HISS predicts that a Si dangling bond (backed by two O and one Ge) near the interface of SiO2 on Ge(001) (1.1 Å into the amorphous SiO2 from interface 2, total charge 0, reaction: Si• + NH3 → Si-NH2 + H) (remark: one path at one site in one model; the bonds that change differ from those named; the released atom ends up bonded, not free; an end point may not be fully relaxed; more than one step, with one saddle converged; not checked against measurements) has a transition-state energy, ETS, with the bare neutral dangling bond and NH₃ in the gas phase as the energy zero of 0.39 eV.